Calculated properties

At the r²SCAN+rVV10 level, monoclinic HfO2 (P21/c) alloyed with Ce at 12.5% of the metal sites (epitaxially strained to the (111) plane of the polar phase at 0% biaxial strain, in its own lowest-energy orientation, single Hf28Ce4O64 SQS) (remark: not checked against measurements; the monoclinic phase is strongly distorted) shows a tr(ε^S)/3 (static, relative) of 48.6, a clamped static ε⊥, with the long axis at approx. 55° and the twofold axis at approx. 55° to the film normal and the normal within its acute angle of 32.5, a mean optical dielectric constant of 4.86, a smallest eigenvalue of the static εr tensor at zero strain change of 18.1, an intermediate principal component of the static permittivity tensor (clamped) of 25.6 and a largest eigenvalue of the static dielectric tensor at fixed strain of 102.0.

According to HSE06, m-phase Hf0.5Zr0.5O2 (P21/c) containing barium at 6.25% and tantalum at 12.5% of all cations (zero stress, one Hf13Zr13Ta4Ba2O64 special quasirandom structure (SQS)) (remark: the monoclinic phase is strongly distorted) has a tr(ε^S)/3 (static, relative) of 21.1, a smallest eigenvalue of the static εr tensor at zero strain change of 16.9, an intermediate principal component of the static permittivity tensor (clamped) of 21.9 and a largest eigenvalue of the static dielectric tensor at fixed strain of 24.6.

According to LDA, anatase-structured TiO2 (monodomain I41/amd phase under -2% (001) epitaxial strain, ideal anatase axes chosen so that a ≤ b, 0 K, lattice vectors fixed) (remark: the same calculation in r2SCAN+rVV10 missed its lab check) has an isotropic average of the static dielectric tensor of 34.2, a static εr perpendicular to the film surface of 26.9, a static κ along the a axis of 37.9, a static relative permittivity along the b axis of 37.9 and an εc(0) of 26.9.

At the PBEsol level, Pca2_1 Hf0.5Zr0.5O2:(Y,Ge) with 6.25% Y and 3.12% Ge on the cation sublattice and 1.56% charge-compensating V_O on the O sublattice (zero stress, one Zr15Hf14Y2GeO63 special quasirandom structure (SQS)) shows a tr(ε^S)/3 (static, relative) of 25.8, a static dielectric constant along the long a axis at fixed strain of 21.8, a κ along b (static, fixed strain) of 27.0 and a static dielectric constant parallel to the polarization axis c at constant strain of 28.6.

According to PBEsol, In/Mo co-substituted rutile TiO2 (2 In and 1 Mo per 8 f.u., each replacing one Ti) (lowest-energy config. found, zero-stress cell, s.g. Imm2, ideal-rutile axes a ≤ b, monodomain, const. strain, 0 K) (remark: the same calculation in r2SCAN+rVV10 missed its lab check; the cell is polar, so this may be a frozen ferroelectric's response; undoped rutile TiO2 comes out much too soft) has an isotropic average of the static dielectric tensor of 71.1, a static κ along the a axis of 78.8, a static relative permittivity along the b axis of 78.8 and an εc(0) of 55.7.

According to r²SCAN+rVV10 with PBEsol's Born charges and ε∞, Ruddlesden-Popper Sr4Ti3O10 ((001) film at 0% biaxial strain, space group Cmce, the ideal Ruddlesden-Popper cell's axes a ≤ b, single domain at 0 K and fixed strain) (remark: this method missed its lab check; its symmetry isn't settled) has an isotropic average of the static dielectric tensor of 185, a static εr perpendicular to the film surface of 37.8, a static κ along the a axis of 259, a static relative permittivity along the b axis of 259 and an εc(0) of 37.8.

According to r²SCAN+rVV10, tetragonal (P42/nmc) ZrO2 with Ti on 12.5% of the cation sites (clamped to the polar phase's (001) plane at +2% biaxial strain, in its own lowest orientation, one quasi-random Zr28Ti4O64 cell) (remark: this method missed its lab check; the tetragonal cell is distorted, and is tetragonal only on average) has a tr(ε^S)/3 (static, relative) of 38.8, an out-of-plane static permittivity at fixed strain, fourfold axis in plane of 45.0, a smallest eigenvalue of the static εr tensor at zero strain change of 19.0, an intermediate principal component of the static permittivity tensor (clamped) of 43.9 and a largest eigenvalue of the static dielectric tensor at fixed strain of 53.5.

According to LDA, P42/nmc tetragonal ZrO2, Ca on 3.12% of cation sites, compensating O vacancies on 1.56% of O sites (epitaxially strained to the (001) plane of the polar phase at +1% biaxial strain, in its own lowest-energy orientation, single Zr31CaO63 SQS) (remark: the same calculation in r2SCAN+rVV10 missed its lab check) has a tr(ε^S)/3 (static, relative) of 52.4, an out-of-plane static permittivity at fixed strain, fourfold axis in plane of 65.2, a smallest eigenvalue of the static εr tensor at zero strain change of 20.5, an intermediate principal component of the static permittivity tensor (clamped) of 63.2 and a largest eigenvalue of the static dielectric tensor at fixed strain of 73.5.